First-principles data

Compound, Symmetry, Case, Functional, Remark, Result
B₆Mo₂Ta, "P6/mmm, #191", +1.5% [112̄0]/[11̄00] shear strain, DFT (PBEsol), -, mean distance to the nearest neighbour 1.965 Å; shortest distance from B to its first shell of neighbours 1.753 Å; longest distance from B to its first shell of neighbours 1.777 Å
manganese phosphorus trisulfide (MnPS₃), "C2/m, #12", +5.4% [010]/[100] shear strain, rev-vdW-DF2, -, mean distance to the nearest neighbour 2.141 Å; shortest distance from Mn to its first shell of neighbours 2.539 Å; longest distance from Mn to its first shell of neighbours 2.608 Å
AsGa₃P₂, "P3m1, #156", "+2.25% strain along [0001], no Poisson relaxation", DFT (LDA), -, mean distance to the nearest neighbour 2.371 Å; shortest distance from As to its first shell of neighbours 2.401 Å; longest distance from As to its first shell of neighbours 2.459 Å
FeAsS, P21/c, "-4.5% biaxial strain in the (100) plane, other dimensions held", DFT (PBE), doubtful, mean distance to the nearest neighbour 2.174 Å; shortest distance from S to its first shell of neighbours 2.116 Å; longest distance from S to its first shell of neighbours 2.324 Å
Ge₃Se₃SnTe, "Pm, #6", "+2.4% (001) biaxial strain, out-of-plane dimension fixed", rVV10, -, mean distance to the nearest neighbour 2.675 Å; shortest distance from Te to its first shell of neighbours 2.833 Å; longest distance from Te to its first shell of neighbours 2.857 Å
Ca4Nb2O9, P-3m1, on the lattice of Sr4Nb2O9, DFT (r2SCAN), -, mean distance to the nearest neighbour 2.105 Å; mean distance from the Ca site to its first shell of neighbours 2.624 Å
Co₄Ge₁₀Ni, "I4/mmm, #139", at the lattice parameters of Co₄NiSi₁₀, DFT (PBEsol), -, mean distance to the nearest neighbour 2.297 Å; mean distance from the Ge site to its 4 nearest neighbours 2.304 Å
AsSbSeTe₂, -, two-dimensional crystal, DFT (PBEsol), -, mean distance to the nearest neighbour 2.863 Å; height between the outermost atoms 6.790 Å; lattice constant a 4.031 Å; mean distance from the As site to its 6 nearest neighbours 2.818 Å
Ta2Nb2CuAgAl10, I4/mmm, "+3% biaxial strain in the (001) plane, other dimensions held", DFT (PBE), -, mean distance to the nearest neighbour 2.806 Å; shortest distance from Nb to its first shell of neighbours 2.823 Å; longest distance from Nb to its first shell of neighbours 3.014 Å
Bi₂LiNaO₆, "Cmmm, #65", at the lattice parameters of NaLiNb₂O₆, DFT (PBE), -, mean distance to the nearest neighbour 2.084 Å; mean distance from the Bi site to its 6 nearest neighbours 2.036 Å
FeSe, P4/nmm, on the lattice of FeS, rev-vdW-DF2, -, mean distance to the nearest neighbour 2.273 Å; mean distance from the Se site to its 4 nearest neighbours 2.273 Å
ScGaO3, R3c, on the lattice of InGaO3, DFT (PBEsol), -, mean distance to the nearest neighbour 1.984 Å; mean distance from the Sc site to its 6 nearest neighbours 2.133 Å
SnSb2Te4, -, "sheet, +3% biaxial strain in its plane", DFT (PBEsol), -, mean distance to the nearest neighbour 3.066 Å; height between the outermost atoms 10.68 Å; shortest distance from Sn to its first shell of neighbours 3.140 Å; longest distance from Sn to its first shell of neighbours 3.140 Å
GeBi2Te4, -, "sheet, +1% uniaxial strain in its plane, at right angles to a shortest lattice vector", DFT (PBE), -, mean distance to the nearest neighbour 3.042 Å; height between the outermost atoms 11.31 Å; shortest distance from Ge to its first shell of neighbours 2.860 Å; longest distance from Ge to its first shell of neighbours 2.878 Å; transverse strain in the plane -0.263 %
Ga₃Ge₂, "P4/mbm, #127", at the lattice parameters of Hf₃Ge₂, DFT (r2SCAN), -, mean distance to the nearest neighbour 2.722 Å; mean distance from the Ga site to its first shell of neighbours 2.791 Å
LaBiAl2O6, R32, +3.38% shear strain between [1-100] and [0001], DFT (PBEsol), "doubtful: the cells may differ in a second way, such as a distortion that only some of them made, so their differences needn't come from the stated change", mean distance to the nearest neighbour 1.998 Å
ruthenium monosilicide (RuSi), "P2₁3, #198", at the lattice parameters of CoSi, DFT (PBEsol), -, mean distance to the nearest neighbour 2.275 Å; mean distance from the Ru site to its 13 nearest neighbours 2.510 Å
NiWO4, P2/c, "+1.5% biaxial strain in the (001) plane, other dimensions held", DFT (r2SCAN), -, mean distance to the nearest neighbour 1.888 Å; shortest distance from Ni to its first shell of neighbours 2.050 Å; longest distance from Ni to its first shell of neighbours 2.104 Å
S₂SeSn₂Te, "P3m1, #156", "+2% (0001) biaxial strain, out-of-plane dimension fixed", PBE+D3(BJ), -, mean distance to the nearest neighbour 2.714 Å; shortest distance from S to its first shell of neighbours 2.649 Å; longest distance from S to its first shell of neighbours 2.649 Å
Sr2MnWO6, Fm-3m, on the lattice of Sr2CuWO6, DFT (r2SCAN), -, mean distance to the nearest neighbour 2.102 Å; mean distance from the Mn site to its 6 nearest neighbours 2.057 Å
CCrNTi, "Cm, #8", +1.2% [001]/[010] shear strain, DFT (PBEsol), -, mean distance to the nearest neighbour 2.051 Å; shortest distance from Ti to its first shell of neighbours 2.083 Å; longest distance from Ti to its first shell of neighbours 2.116 Å
zirconium ditelluride (ZrTe₂), -, "two-dimensional crystal, ε_biax = +1.5% in plane", DFT (PBEsol), -, mean distance to the nearest neighbour 2.890 Å; height between the outermost atoms 3.575 Å; shortest distance from Zr to its first shell of neighbours 2.890 Å; longest distance from Zr to its first shell of neighbours 2.890 Å
Hf₂N₄Sn, "Imma, #74", at the lattice parameters of SnGe₂N₄, DFT (PBE), -, mean distance to the nearest neighbour 2.001 Å; mean distance from the Hf site to its first shell of neighbours 2.044 Å
AgAs₂LaZn, "P3m1, #156", +3.6% [11̄00]/[0001] shear strain, DFT (PBEsol), -, mean distance to the nearest neighbour 2.662 Å; shortest distance from As to its first shell of neighbours 2.579 Å; longest distance from As to its first shell of neighbours 2.673 Å
MoSeTe, -, "two-dimensional crystal, uniaxial strain of +3% parallel to the shortest primitive vector, no Poisson relaxation", DFT (PBE), -, mean distance to the nearest neighbour 2.609 Å; height between the outermost atoms 3.441 Å; shortest distance from Se to its first shell of neighbours 2.556 Å; longest distance from Se to its first shell of neighbours 2.576 Å
chromium nitride (CrN), "I4/mmm, #139", "+2.4% (001) biaxial strain, out-of-plane dimension fixed", DFT (LDA), -, mean distance to the nearest neighbour 2.005 Å; shortest distance from N to its first shell of neighbours 2.005 Å; longest distance from N to its first shell of neighbours 2.059 Å
HfTe₄W, -, two-dimensional crystal, DFT (PBE), -, mean distance to the nearest neighbour 2.793 Å; height between the outermost atoms 3.850 Å; lattice constant a 3.694 Å; lattice constant b 6.452 Å; mean distance from the Hf site to its 6 nearest neighbours 2.880 Å
INaSiSr₂, "P4mm, #99", +6.75% [100]/[001] shear strain, DFT (PBEsol), -, mean distance to the nearest neighbour 3.018 Å; shortest distance from Sr to its first shell of neighbours 3.058 Å; longest distance from Sr to its first shell of neighbours 3.437 Å
IGZO (InGaZnO₄), "R3m, #160", "+1.5% (0001) biaxial strain, out-of-plane dimension fixed", DFT (PBE), -, mean distance to the nearest neighbour 2.027 Å; shortest distance from In to its first shell of neighbours 2.237 Å; longest distance from In to its first shell of neighbours 2.243 Å
W3MoS8, P-6m2, +2.25% shear strain between [1-100] and [0001], PBE+D3(BJ), -, mean distance to the nearest neighbour 2.404 Å; shortest distance from W to its first shell of neighbours 2.406 Å; longest distance from W to its first shell of neighbours 2.409 Å
ordered Si₀.₅Ge₀.₁₂₅Sn₀.₃₇₅, "Cmm2, #35", "+1.6% (001) biaxial strain, out-of-plane dimension fixed", DFT (r2SCAN), -, mean distance to the nearest neighbour 2.517 Å; shortest distance from Ge to its first shell of neighbours 2.485 Å; longest distance from Ge to its first shell of neighbours 2.658 Å
C₂S₄Zn, "P2₁/c, #14", "-1.5% strain along [001], no Poisson relaxation", r2SCAN+D3(BJ), -, mean distance to the nearest neighbour 1.723 Å; shortest distance from S to its first shell of neighbours 1.675 Å; longest distance from S to its first shell of neighbours 1.685 Å